First-principles data

Calculations on ordered InSbSe0.5S0.5Te2 (space group Cm, no. 8) with HSE06+D3(BJ) yield an enthalpy of mixing ΔH_mix from the C2/m end members InSbSeTe2 and InSbSTe2 of 4.049 meV/atom.